| Formula | Symmetry | Case | Theory | Result |
|---|---|---|---|---|
| CsBiF6 | R-3 | - | HSE06 hybrid DFT | theoretical E_g 5.4 eV |
| MgPd3 | Pm-3m | - | a learned potential, quasi-harmonic to first order, on a structure that the potential relaxed and DFT didn't | orientationally averaged coefficient of linear thermal expansion α at room temperature from a machine-learned interatomic potential 12.3 ppm/K; MLIP-predicted mean CLTE, 300 K to 1000 K 12.8 ppm/K; Grüneisen γ (300 K, ML potential) 2.07; (∂P/∂T)_V at room temperature from a machine-learned interatomic potential 5.43 MPa/K; axial thermal expansivity along a at room temperature using a machine-learned force field 12.3 ppm/K; linear thermal expansivity parallel to b at room temperature (machine-learned force field) 12.3 ppm/K |
| double perovskite Cs2AgAsCl6 | - | - | HSE06 hybrid DFT | theoretical smallest direct band-gap energy E_g,dir 3.23 eV |
| tetragonal MgH2 (magnesium hydride) | I4_1/amd | (101) slab | r2SCAN meta-GGA | ionisation energy 5.9 eV |
| Th4Ge3 | I-43d | - | PBEsol, Reuss's bound at 300 K | PBEsol Reuss bulk modulus K_R at room temperature 85.7 GPa |
| trigonal CaPb2F6 | P-3m1 | - | r2SCAN meta-GGA | ΔE_f -3.1 eV/atom |
| rhombohedral Ba2NCl | R-3m | - | r2SCAN meta-GGA | net magnetization 0.0 μ_B/atom |
| PtSnSe | Pca21 | temperature: 300 | Boltzmann equation in PET-MAD, on a structure that the potential relaxed and DFT didn't | off-diagonal share of the lattice thermal conductivity at room temperature in an MLIP-based BTE calculation 1 %; fraction of the scattering of heat-carrying phonons arising from four-phonon (4ph) processes at room temperature in a Boltzmann transport calculation with a machine learning interatomic potential (MLIP) 3 %; thermal-conductivity-weighted median phonon mean free path at room temperature from the BTE with a machine-learning interatomic potential 118.0 nm |